First-principles data

Crystal & System & Functional & Remark & Zn 1s binding energy shift in the initial-state approximation, relative to the Zn mean in the pristine film [eV] & ΔEB(Zn 1s, initial state) with respect to the same site in the defect-free cell [eV] \\
\hline
amorphous Ga-Zn oxide (Ga:Zn = 2:1) & Zn atom (bonded to 4 O; 3.57 Å from the defect) at an O vacancy holding two H (charge 0; as two H on metals; the missing O was bonded to 2 Ga and 2 Zn; nearest metals Ga at 2.2 Å, Ga at 2.4 Å, Zn at 2.5 Å, Zn at 2.6 Å and Ga at 3.6 Å) & DFT (r2SCAN) & not checked against measurements; a learned potential made the glass; with the core hole its sign may differ & 0.12 & 0.38 \\
amorphous In-Ga-Zn oxide (In:Ga:Zn = 4:2:3) & Zn atom (bonded to 4 O; 3.55 Å from the defect) at an O vacancy holding one H (charge -1; as H on metal; the missing O was bonded to 1 In, 1 Ga and 2 Zn; nearest metals Ga at 1.7 Å, Zn at 1.9 Å, Zn at 1.9 Å, In at 2.6 Å and Ga at 3.2 Å) & DFT (r2SCAN) & not checked against measurements; a learned potential made the glass; metals trap two of the electrons, and in HSE06 such forms are almost never as stable as charge +1; without the cell's charged background, about 0.2 eV higher per unit of positive charge; with the core hole its sign may differ & 0.22 & -0.09 \\
non-crystalline Ga-Zn oxide of metal composition Ga:Zn = 1:2 & Zn atom (bonded to 4 O; to 5 O without the defect; 3.79 Å from the defect) at interstitial H (charge -1; as a hydroxyl; nearest metals Zn at 2.4 Å, Zn at 2.4 Å, Ga at 2.5 Å, Zn at 2.9 Å and Zn at 3.1 Å) & DFT (r2SCAN) & not checked against measurements; a learned potential made the glass; metals trap two of the electrons, and in HSE06 such forms are almost never as stable as charge +1; includes a lasting rearrangement of the glass; without the cell's charged background, about 0.2 eV higher per unit of positive charge; with the core hole its sign may differ & 0.20 & 0.22 \\
In-Ga-Zn oxide (amorphous, 1:3:2 metal atomic ratio) & Zn atom (neighbours O at 1.96, 2.07 and 2.23 Å; H at 1.56 Å; nearest metal Zn at 2.79 Å; 1.56 Å from the defect) at interstitial H (charge -1; as H on metal; nearest metals Zn at 1.6 Å, Ga at 1.9 Å, Ga at 2.7 Å, Zn at 2.7 Å and Zn at 3.6 Å) & DFT (r2SCAN) & not checked against measurements; a learned potential made the glass; usually not the lowest form at this charge; without the cell's charged background, about 0.2 eV higher per unit of positive charge; with the core hole its sign may differ & 0.55 & -0.11 \\
In-Ga-Zn oxide (amorphous, 3:1:1 metal atomic ratio) & Zn atom (bonded to 4 O; 3.51 Å from the defect) at an O vacancy with one H 3.4 Å away (charge -1; as H on metal; the missing O was bonded to 2 In, 1 Ga and 1 Zn; the metals nearest to the vacant site are In at 1.9 Å, In at 1.9 Å, In at 2.5 Å, Zn at 2.5 Å and Ga at 3.3 Å) & DFT (r2SCAN) & not checked against measurements; a learned potential made the glass; metals trap two of the electrons, and in HSE06 such forms are almost never as stable as charge +1; without the cell's charged background, about 0.2 eV higher per unit of positive charge; with the core hole its sign may differ & 0.06 & 0.13 \\
In-Ga-Zn oxide (amorphous, 2:1:3 metal atomic ratio) & Zn atom (bonded to 4 O; 2.44 Å from the defect) at an O vacancy holding two H (charge +2; as one H on metal and a hydroxyl; the missing O was bonded to 4 In; nearest metals In at 2.2 Å, In at 2.2 Å, In at 2.5 Å, Zn at 3.0 Å and In at 3.1 Å) & DFT (r2SCAN) & not checked against measurements; a learned potential made the glass; includes a lasting rearrangement of the glass; without the cell's charged background, about 0.2 eV higher per unit of positive charge; with the core hole its sign may differ & 0.02 & 0.15 \\
non-crystalline Ga-Zn oxide of metal composition Ga:Zn = 1:5 & Zn atom (bonded to 5 O; 4.00 Å from the defect) at an O vacancy (charge +2; the missing O was bonded to 1 Ga and 2 Zn; nearest metals Ga at 2.4 Å, Zn at 2.7 Å, Zn at 2.7 Å, Zn at 2.7 Å and Zn at 2.8 Å) & DFT (r2SCAN) & not checked against measurements; a learned potential made the glass; without the cell's charged background, about 0.2 eV higher per unit of positive charge; with the core hole its sign may differ & 0.14 & 0.09 \\
amorphous In-Zn oxide (In:Zn = 1:2) & Zn atom (bonded to 3 O; to 4 O without the defect; 2.21 Å from the defect) at an O vacancy holding two H (charge +2; as one H on metal and a hydroxyl; the missing O was bonded to 1 In and 3 Zn; nearest metals Zn at 1.9 Å, Zn at 2.0 Å, In at 2.2 Å, Zn at 2.2 Å and Zn at 2.8 Å) & DFT (r2SCAN) & not checked against measurements; a learned potential made the glass; without the cell's charged background, about 0.2 eV higher per unit of positive charge; with the core hole its sign may differ & 0.87 & 0.38 \\
In-Ga-Zn oxide (amorphous, 1:1:4 metal atomic ratio) & Zn atom (bonded to 4 O; 3.38 Å from the defect) at an O vacancy with one H 3.4 Å away (charge -1; as H on metal; the missing O was bonded to 1 Ga and 2 Zn; the metals nearest to the vacant site are Zn at 1.6 Å, Zn at 1.7 Å, Zn at 2.1 Å, Zn at 2.2 Å and Zn at 3.3 Å) & DFT (r2SCAN) & not checked against measurements; a learned potential made the glass; it may ionize in a larger cell; metals trap two of the electrons, and in HSE06 such forms are almost never as stable as charge +1; includes a lasting rearrangement of the glass; without the cell's charged background, about 0.2 eV higher per unit of positive charge; with the core hole its sign may differ & 0.36 & -0.16 \\
In-Ga-Zn oxide (amorphous, 1:2:1 metal atomic ratio) & Zn atom (bonded to 4 O; 3.55 Å from the defect) at interstitial H (charge +1; as a hydroxyl; nearest metals Zn at 2.4 Å, Ga at 2.4 Å, In at 2.6 Å, In at 2.6 Å and In at 2.7 Å) & DFT (r2SCAN) & not checked against measurements; a learned potential made the glass; without the cell's charged background, about 0.2 eV higher per unit of positive charge; with the core hole its sign may differ & 0.42 & -0.01 \\
non-crystalline In-Zn oxide of metal composition In:Zn = 1:5 & Zn atom (with a share of the trapped electrons; neighbours O at 1.98, 2.06 and 2.09 Å; nearest metal Zn at 2.60 Å; 1.67 Å from the defect) at an O vacancy (charge 0; the missing O was bonded to 1 In and 3 Zn; nearest metals Zn at 1.7 Å, Zn at 1.7 Å, Zn at 1.7 Å, In at 2.5 Å and In at 3.4 Å) & DFT (r2SCAN) & not checked against measurements; a learned potential made the glass; with the core hole its sign may differ & 0.69 & 0.97 \\
In-Ga-Zn oxide (amorphous, 1:1:2 metal atomic ratio) & Zn atom (bonded to 4 O; 3.79 Å from the defect) at an O vacancy (charge +2; the missing O was bonded to 1 In and 2 Ga; nearest metals Ga at 1.8 Å, In at 2.4 Å, Ga at 2.7 Å, Ga at 3.2 Å and In at 3.6 Å) & DFT (r2SCAN) & not checked against measurements; a learned potential made the glass; without the cell's charged background, about 0.2 eV higher per unit of positive charge; with the core hole its sign may differ & 0.56 & 0.57 \\
non-crystalline In-Zn oxide of metal composition In:Zn = 1:3 & Zn atom (bonded to 4 O; 3.79 Å from the defect) (the lower in shift of 2 such) at an O vacancy with one H 3.4 Å away (charge -1; as H on metal; the missing O was bonded to 4 Zn; the metals nearest to the vacant site are In at 1.8 Å, Zn at 1.9 Å, Zn at 1.9 Å, Zn at 2.7 Å and Zn at 3.1 Å) & DFT (r2SCAN) & not checked against measurements; a learned potential made the glass; it may ionize in a larger cell; metals trap two of the electrons, and in HSE06 such forms are almost never as stable as charge +1; without the cell's charged background, about 0.2 eV higher per unit of positive charge; with the core hole its sign may differ & -0.13 & 0.00 \\
amorphous In-Ga-Zn oxide (In:Ga:Zn = 1:3:6) & Zn atom (bonded to 4 O; 4.00 Å from the defect) at an O vacancy (charge +2; the missing O was bonded to 1 Ga and 2 Zn; nearest metals Zn at 1.8 Å, Ga at 2.4 Å, Zn at 2.5 Å, Zn at 2.7 Å and Ga at 2.8 Å) & DFT (r2SCAN) & not checked against measurements; a learned potential made the glass; includes a lasting rearrangement of the glass; without the cell's charged background, about 0.2 eV higher per unit of positive charge; with the core hole its sign may differ & 0.36 & -0.01 \\
In-Ga-Zn oxide (amorphous, 10:1:1 metal atomic ratio) & Zn atom (bonded to 5 O; to 4 O without the defect; 3.73 Å from the defect) at an O vacancy (charge +2; the missing O was bonded to 4 In; nearest metals In at 2.0 Å, In at 2.2 Å, In at 2.3 Å, In at 2.3 Å and Ga at 3.4 Å) & DFT (r2SCAN) & not checked against measurements; a learned potential made the glass; without the cell's charged background, about 0.2 eV higher per unit of positive charge; with the core hole its sign may differ & -0.14 & -0.04 \\
In-Ga-Zn oxide (amorphous, 2:1:1 metal atomic ratio) & Zn atom (bonded to 4 O; 3.37 Å from the defect) at an O vacancy holding one H (charge +1; as H on metal; the missing O was bonded to 3 In and 1 Zn; nearest metals In at 2.0 Å, Zn at 2.0 Å, In at 2.3 Å, In at 2.4 Å and Ga at 3.2 Å) & DFT (r2SCAN) & not checked against measurements; a learned potential made the glass; without the cell's charged background, about 0.2 eV higher per unit of positive charge; with the core hole its sign may differ & -0.17 & 0.09 \\